Computed values

r2SCAN meta-GGA gives an extra Re atom in amorphous W2N (relaxed from the largest voids, mean over sites) (remark: this method missed its lab check; a learned potential made the glass; the glass settled further at some sites; single hops understate the barrier to diffusion) a smallest single-jump activation barrier of 1.93 eV and a formation energy of the saddle-point configuration of the lowest-barrier hop, with μ_Re = E(bulk Re) of 2.87 eV.

RPBE on r²SCAN geometries predicts that an extra Ir atom in amorphous Ta50Si20N30 (relaxed from the largest voids, mean over sites) (remark: the same calculation in r2SCAN missed its lab check; a learned potential made the glass; the glass settled further at some sites; single hops understate the barrier to diffusion) has a smallest single-jump activation barrier of 1.39 eV and a formation energy of the saddle-point configuration of the lowest-barrier hop, with μ_Ir = E(bulk Ir) of 0.90 eV.

PBEsol on r²SCAN geometries predicts that Mo_i in amorphous TaB2 (relaxed from the largest voids, site-averaged) (remark: the same calculation in r2SCAN missed its lab check; a learned potential made the glass; other atoms move most in some hops; single hops understate the barrier to diffusion) has a smallest single-jump activation barrier of 2.82 eV and a formation energy of the saddle-point configuration of the lowest-barrier hop, with μ_Mo = E(bulk Mo) of 2.95 eV.

PBEsol on r²SCAN geometries gives an extra Ir atom in amorphous Ru50Ti50 (relaxed from the largest voids, mean over sites) (remark: the same calculation in r2SCAN missed its lab check; a learned potential made the glass; single hops understate the barrier to diffusion) a smallest single-jump activation barrier of 1.36 eV.

RPBE on r²SCAN geometries predicts that Rh_i in amorphous Ru46W28N26 (relaxed from the largest voids, site-averaged) (remark: the same calculation in r2SCAN missed its lab check; a learned potential made the glass; the glass settled further at some sites; single hops understate the barrier to diffusion) has a smallest single-jump activation barrier of 1.19 eV and a formation energy of the saddle-point configuration of the lowest-barrier hop, with μ_Rh = E(bulk Rh) of 1.81 eV.

PBEsol on r²SCAN geometries predicts that Zn_i in amorphous TiN (relaxed from the largest voids, site-averaged) (remark: the same calculation in r2SCAN missed its lab check; a learned potential made the glass; single hops understate the barrier to diffusion) has a smallest single-jump activation barrier of 1.45 eV and a formation energy of the saddle-point configuration of the lowest-barrier hop, with μ_Zn = E(bulk Zn) of 2.61 eV.

PBEsol on r²SCAN geometries predicts that Li_i in amorphous Ti42C17N41 (relaxed from the largest voids, site-averaged) (remark: the same calculation in r2SCAN missed its lab check; a learned potential made the glass; other atoms move most in some hops; single hops understate the barrier to diffusion) has a smallest single-jump activation barrier of 0.56 eV and a formation energy of the saddle-point configuration of the lowest-barrier hop, with μ_Li = E(bulk Li) of -0.70 eV.

RPBE on r²SCAN geometries predicts that Si_i in amorphous Ti38B25N37 (relaxed from the largest voids, site-averaged) (remark: the same calculation in r2SCAN missed its lab check; a learned potential made the glass; some hops don't start from their lowest state; single hops understate the barrier to diffusion) has a smallest single-jump activation barrier of 1.62 eV and a formation energy of the saddle-point configuration of the lowest-barrier hop, with μ_Si = E(bulk Si) of 2.60 eV.